monoclinic lead tetrafluoride (space group C2/c) was studied in evGW0@PBEsol, where its theoretical band-gap energy equals 3.26 eV.